Computed values

When LiAgPbSnS₂Se₂ (space group P1, no. 1) is calculated with r²SCAN, the direction-averaged hole mass mh (harmonic mean) is 0.773 m₀, the highest Γ-point phonon frequency of the simulation cell is 352.4 cm⁻¹ and the mixing energy relative to Li₂PbSnS₂Se₂ and Ag₂PbSnS₂Se₂ in the C2 structure is 5.949 meV per atom.

We ran rSCAN on CaAl₂As₂ (space group R3̄m, no. 166) and found that its volume is 23.3 Å³/atom.

When γ-indium sulphide (on the lattice of Y2S3) is calculated with LDA (remark: doubtful), the N(E) within ~0.2 eV of EF is 0.394 states/eV per atom.

We ran r2SCAN+D3(BJ) on TiGe₃N₄O₂ (space group P1, no. 1) (remark: doubtful: it includes the strain energy of another functional's geometry) and found that its mixing energy relative to Ge₂N₂O and Ti₂N₂O in the Cmc21 structure is 27.27 meV per atom.